Computed values

Compound  Case  Functional  Remark  Result
amorphous InGaZnO4 generated with a cooling rate of 270 K/ps  O atom (neighbours Ga at 1.91 Å (which has 5 O), Ga at 1.91 Å (5 O), In at 2.20 Å (5 O); 3.59 Å from the defect) at an O vacancy with one H 3.6 Å away (charge -1; as H on metal; the missing O was bonded to 2 In and 1 Ga; the metals nearest to the vacant site are Zn at 1.5 Å, In at 1.9 Å, Zn at 2.1 Å, Zn at 2.6 Å and Ga at 3.0 Å)  r²SCAN ΔSCF  not checked against measurements; a learned potential made the glass; metals trap two of the electrons, and in HSE06 such forms are almost never as stable as charge +1; includes a lasting rearrangement of the glass; without the cell's charged background, about 0.2 eV higher per unit of positive charge  E_B(O 1s) − ⟨E_B(O 1s, defect-free film)⟩ -0.24 eV
OH/H-terminated Si(100)-(2×1) (one of each per dimer, all OH on the same side of the dimer row)  O atom (in O2S; bonded to S, and to Si of the surface; one of 2 alike) of reacted SO2 (inserted into a surface Si-Si bond), coverage = 0.85/nm2  HSE06 ΔSCF on r²SCAN+rVV10 geometries  not checked against measurements; the surface is metastable, as it has a lower form; other products may be lower  O 1s XPS chemical shift referenced to the O atom bonded to S in the free SO2 molecule -3.26 eV
amorphous indium zinc oxide with an atomic In:Zn ratio of 1:3  O atom (of a hydroxyl; neighbours Zn at 2.06 Å (which has 4 O), Zn at 2.07 Å (4 O), In at 2.18 Å (6 O); H at 0.979 Å; 0.98 Å from the defect) at interstitial H (charge +1; as a hydroxyl; nearest metals Zn at 2.3 Å, Zn at 2.5 Å, Zn at 2.5 Å, Zn at 2.5 Å and In at 2.6 Å)  LAK ΔSCF on r²SCAN geometries  a learned potential made the glass; without the cell's charged background, about 0.2 eV higher per unit of positive charge  E_B(O 1s) − ⟨E_B(O 1s, defect-free film)⟩ 2.12 eV
A-La2O3  F_O–N_O center, charge 0, on the O site with 6 La at 2.73 Å and the O site with 4 La at 2.37 to 2.45 Å, atom: O with 4 La at 2.31 to 2.46 Å, 4.9 Å from the defect  PBEsol ΔSCF on r²SCAN geometries  such values missed their lab check  ΔE_B(O 1s) relative to the same site in the perfect lattice 0.11 eV; O 1s XPS chemical shift vs. the mean of all oxygen sites in the defect-free crystal 0.24 eV
bare GaN(10-10)  O atom (bonded to O, and to Ga of the surface) of intact adsorbed O2, coverage 1.01 per nm²  PBEsol ΔSCF on r²SCAN+rVV10 geometries  not checked against measurements; less sure, as electrons probably drifted into a level that the hole pulls down  O 1s binding energy shift relative to O bonded to 2 H in gas-phase H2O -3.84 eV
non-crystalline In–Ga–Zn oxide with [In]:[Ga]:[Zn] = 1:2:1  O atom (neighbours Ga at 1.82 Å (which has 4 O), In at 2.12 Å (6 O), In at 2.19 Å (5 O)), melt-quench model no. 8, without defects  r²SCAN ΔSCF  not checked against measurements; a learned potential made the glass  E_B(O 1s) − ⟨E_B(O 1s, defect-free film)⟩ -0.52 eV
a-La2O3-coated a-HfO2  O atom (bonded to 3 La at 2.26 to 2.56 Å; 2.4 Å from the defect's centre; 5.3 Å into the amorphous La2O3 from the interface) at an O vacancy (charge +1; spin moment 1 μB; 3.5 Å into the amorphous La2O3 from the interface) in a stack  r²SCAN ΔSCF on HSE06 geometries  atoms' shifts narrowly missed their lab check; one small model of the interface; the mean of any spin-split line  O 1s binding energy shift relative to the average inside the defect-free amorphous La2O3 -0.26 eV
model 3 of the SiO2/Si(001) interface  O atom (bonded to 2 Si at 1.61 to 1.65 Å with an angle of 162°; 4.6 Å from the defect's centre; 0.6 Å into the amorphous SiO2 from the interface) at a Si vacancy with added H (charge +1; 3.1 Å into the Si from the interface) in a stack  PBEsol ΔSCF on HSE06 geometries  atoms' shifts narrowly missed their lab check; one small model of the interface; atoms move off their sites  O 1s binding energy shift relative to the average inside the defect-free amorphous SiO2 0.07 eV; initial-state contribution to the O 1s core-level shift relative to the mean line position inside defect-free amorphous SiO2 0.90 eV; O 1s CLS, screening part (ref. mean line inside defect-free a-SiO2) -0.83 eV